At the WC level, the (110) surface of MnAu2Zn (space group Fm-3m) (8.9 Å film) shows a net magnetization of 1.1 μB/atom.

According to LDA, tetragonal CoCaF₄(001) surface (space group I4₁/a, no. 88) (8.2 Å thick) has a net magnetization of 0.5 μB/atom.

According to r²SCAN+rVV10, K2MnI6 (space group Fm-3m) has a net magnetization of 0.3 μB/atom.

According to LDA, tetragonal MnMgSi (space group P4/nmm, no. 129) has a net magnetization of 0.5 μB/atom.

According to PBEsol, orthorhombic Co₂FeB(010) surface (space group Pnma, no. 62) (16.3 Å thick) has a net magnetization of 1.1 μB/atom.

At the PBEsol level, trigonal Sn₂FeSrBa₂O₉ (space group P3m1, no. 156) shows a net magnetization of 0.3 μB/atom.

At the SOGGA level, the (010) surface of Cr2O3 (space group Immm) (3.9 Å film) (remark: not the ground state) shows a net magnetization of 1.2 μB/atom.

According to PBEsol, tetragonal Ni₅Co(101) surface (space group P4/mmm, no. 123) (11.9 Å thick) has a net magnetization of 0.8 μB/atom.

At the HSE12s level, the (010) surface of Na2Li2NpO5 (space group Cm) (6.7 Å film) shows a net magnetization of 0.1 μB/atom.

At the LDA level, hexagonal Co(0001) surface (space group P6/mmm, no. 191) (8.0 Å thick) shows a net magnetization of 1.6 μB/atom.

At the r2SCAN level, monoclinic AlRu₂Co₂Ti₃ (space group C2/m, no. 12) shows a net magnetization of 0.1 μB/atom.

According to r2SCAN, a (10-10) film of Mn₃Zr₃Ge₂Si (~11 Å thick, indexed on the ordered crystal's axes, outermost Ge replaced by Pb) has a net magnetization of 0.8 μB/atom.

At the HISS level, the (101) surface of Fe5CoNi4 (space group P4/m) (8.9 Å film) (remark: doubtful: the cells may be in different spin or electronic states, so their differences needn't come from the stated change) shows a net magnetization of 2.1 μB/atom.

According to GAM, orthorhombic Ni₂Pt₃Co(010) surface (space group Cmmm, no. 65) (5.7 Å thick) has a net magnetization of 0.9 μB/atom.

According to HSE12, monoclinic Mn₂As₂O₇ (space group C2/m, no. 12) (remark: not the ground state) has a net magnetization of 0.9 μB/atom.

At the HSE06 level, trigonal Rh₂SrO₆(112̄0) surface (space group P3̄1m, no. 162) (7.8 Å thick) shows a net magnetization of 0.1 μB/atom.

At the r2SCAN level, the (11-20) surface of CsReF6 (space group R-3) (4.0 Å film) shows a net magnetization of 0.2 μB/atom.

According to HSE06, CsCl-type CoSc has a net magnetization of 0.0 μB/atom.

According to HSE06, tetragonal Pu₂SOF₂ (space group P4̄m2, no. 115) has a net magnetization of 1.7 μB/atom.

At the LDA level, tetragonal In₅TiSc₄(110) surface (space group P4/mmm, no. 123) (4.4 Å thick) shows a net magnetization of 0.1 μB/atom.

According to HSE06, tetragonal CoRh₂Cr(100) surface (space group I4/mmm, no. 139) (7.4 Å thick) has a net magnetization of 1.6 μB/atom.

According to optB88-vdW, a (001) film of Mn₄GeS₈ (~14 Å thick, indexed on the ordered crystal's axes, outermost S replaced by Te) (remark: doubtful) has a net magnetization of 0.2 μB/atom.

According to r2SCAN, rhombohedral Al₄Cu₂Fe(0001) surface (space group R3̄m, no. 166) (13.2 Å thick) has a net magnetization of 0.1 μB/atom.

At the r2SCAN level, rock-salt CeSb(001) surface (12.5 Å thick) shows a net magnetization of 0.5 μB/atom.